We ran r2SCAN+rVV10 on the reaction C5H14NSi* → CH3* + C4H11NSi* at a full inhibitor layer of (dimethylamino)trimethylsilane (bound by SiMe3(NMe2) → SiC5H14N* + H*; 2.7 per nm²) on clean (111) face of CoSi2 exposing a Si-Co-Si triple layer (supercell area of 1.10 nm²) and found that its dTS(Si–C) of the bond cleaved in the reaction is 2.13 angstrom, its lower limit of the transition-state imaginary frequency is 255 cm-1 and its ΔE_ZPE‡ is -0.05 eV.
We ran r2SCAN+rVV10 on the reaction C11H26NSi* → C8H17* + C3H9NSi* at a full inhibitor layer of (dimethylamino)dimethyl(octyl)silane (bound by SiMe2(nOct)(NMe2) → SiC11H26N* + CH3*; 1.3 per nm²) on bare W(110) (1.48 nm² cell) (remark: an unconfirmed saddle; the saddle may be that of another motion) and found that its dTS(Si–C) of the bond cleaved in the reaction is 2.89 angstrom and its lower limit of the transition-state imaginary frequency is 81 cm-1.
When the reaction C5H14NSi* → CH2* + C4H12NSi* at a full inhibitor layer of (dimethylamino)trimethylsilane (bound by SiMe3(NMe2) → SiC5H14N* + ½ H2; 1.9 per nm²) on clean (0001) facet of Ru (supercell area of 1.57 nm²) is calculated with r2SCAN+rVV10, the dTS(Si–C) of the bond cleaved in the reaction is 2.05 angstrom, the lower limit of the transition-state imaginary frequency is 136 cm-1 and the ΔE_ZPE‡ is -0.03 eV.
We ran r2SCAN+rVV10 on the reaction C5H14NSi* → CH2* + C4H12NSi* at a full inhibitor layer of (dimethylamino)trimethylsilane (bound by SiMe3(NMe2) → SiC5H14N* + ½ H2; 1.8 per nm²) on clean (111) facet of Pt (supercell area of 1.67 nm²) and found that its dTS(Si–C) of the bond cleaved in the reaction is 1.97 angstrom, its lower limit of the transition-state imaginary frequency is 167 cm-1 and its ΔE_ZPE‡ is -0.05 eV.